First-principles data

r2SCAN+rVV10 predicts that the (110) face of MnNiSn in F-43m (8.2 Å thick film) (remark: doubtful) has a spin polarisation near the Fermi level of 23.15 %. MS-B86bl predicts that the (11-20) face of InAl3As2Sb2 in P3m1 (8.5 Å thick film) has a theoretical smallest direct gap of 1.354 eV. r2SCAN+SOC gives a neutral In vacancy in AuInSn in P63mc (24-atom cell) a density of states within about 0.4 eV of the Fermi level of 0.393 states/eV per atom. HLE16 gives the (010) surface of LaScNiS3 in P21/m (5.6 Å film) an ionization potential of 4.8 eV. DFT (PBEsol) predicts that the (001) face of Y5Ir2 in C2/c (7.1 Å thick film) has a work function of 3.2 eV. DFT (r2SCAN) gives the (110) face of La2O in P4/mmm (12.8 Å thick film) a theoretical band gap of 0.0 eV. hybrid DFT (HSE06) predicts that the (100) face of HfNiGe2 in P4/nmm (7.6 Å thick film) has a theoretical band gap of 0.0 eV. WC gives Hf2AgPdCu2 in I4/mmm a formation energy of -0.3 eV/atom. r2SCAN+rVV10 gives Pd substituting for Ni in NiWO4 in P2/c (25% Pd) (remark: not the ground state) a net spin moment of the cell of 4 μB and a largest spin moment on one atom of 1.673 μB. DFT (PBEsol) gives IrRhAu4Zn10 in Cmmm a formation energy of -0.2 eV/atom. r2SCAN+SOC predicts that Ba_Ca in CaPd2Sb in Pnma (1 of 8 replaced) (remark: doubtful: it includes the strain energy of another functional's geometry) has a substitution energy of 0.2 eV. WC predicts that the (010) surface of Fe3CoNi6 in P21/m (6.0 Å film) has a work function of 4.8 eV. DFT-LDA predicts that O_i⁰ in Zr2ZnGa3 in R-3m (24-atom supercell, elemental reference states) (remark: doubtful: it includes the strain energy of another functional's geometry) has a formation energy of -2.5 eV. hybrid DFT (HSE06) predicts that As_Sb (site 3 of 3) in ordered In0.6Ga0.4Sb in F222 (1 of 15 replaced) has a theoretical widest gap near the Fermi level of 0.288 eV and a theoretical gap between filled and empty levels of 0.288 eV. DFT (r2SCAN) predicts that Ba_Sr in SrHg3 in P63/mmc (1 of 6 replaced) has a lattice constant a of 7.040 Å, a lattice constant c of 5.201 Å, a mean distance from the doped site to its 12 nearest neighbours of 3.530 Å and a change in volume per atom of 1.909 %. DFT (r2SCAN) predicts that Ga_i⁰ in YCo3Ga2 in P6/mmm (simulation box of 36 atoms) has a density of states within about 0.4 eV of the Fermi level of 0.740 states/eV per atom.